Calculated properties

β-Si3N4(0001) functionalized with NH2 at 6.0/nm² and NH at 6.0/nm², band of the bend of NH bonded to two Si (mixed with the bend of CH bonded to two C and Ru; 2 modes per cell) at the reacting site after the step N-H* + Ru(EtCp)(dmpd) → N-Ru(EtCp)* + Hdmpd (dmpd = 2,4-dimethylpentadienyl), computational cell 1.5 nm² in area | r2SCAN+rVV10 (remark: the product may have lower forms) | weight of the assigned motion in the band: 41 %
Ru(0001) with no preadsorbed species, band of the bend of CH bonded to two C and two Ru (mixed with the bend of CH bonded to two C and Ru; skeletal bend at CH bonded to two C and two Ru; the lower in wavenumber of 2 such; one mode per cell) at the reacting site before the step C5H5* → C5H4* + H* (earlier: Cp is adsorbed alone), computational cell 1.0 nm² in area | r2SCAN+rVV10 | weight of the assigned motion in the band: 46 %
(101) surface of α-cristobalite SiO2 with 4.9 Q³ silanols/nm², band of the torsion of CH3 bonded to N (mixed with the skeletal bend at Hf bonded to three N and O; skeletal bend at N bonded to two C and Hf; one mode per cell) at the reacting site after the step Al-O-H* + Hf(NMe2)4 → Al-O-Hf(NMe2)3* + HNMe2 (earlier: AlMe3 monomer binds at O-H and loses Me as CH4, then H2O replaces the grafted group's Me with OH, releasing CH4 (twice)), computational cell 1.6 nm² in area | r2SCAN+rVV10 (remark: the product may have lower forms; less sure, as it couples to atoms that were held) | weight of the assigned motion in the band: 30 %
clean 2×1-reconstructed Si(001) surface, band of the twist of SiH2 bonded to C and Si (mixed with the antisymmetric Si-C stretch of C bonded to four Si; one mode per cell) at the reacting site after the step Si2H6(g) → Si2H5* + H* (at the two atoms of one dimer (bare Si and bare C)), computational cell 2.4 nm² in area | r2SCAN+rVV10 (remark: the product may have lower forms) | weight of the assigned motion in the band: 52 %
bare Mo(110), band of the rock of CH3 bonded to Si (mixed with the rock of CH3 bonded to Mo and Si; the higher in wavenumber of 2 such; one mode per cell) at the reacting site before the step F* + SiMe3* → SiMe3F (earlier: SiMe3F dissociates at its bond to F), 1.1 nm² cell | r2SCAN+rVV10 | weight of the assigned motion in the band: 60 %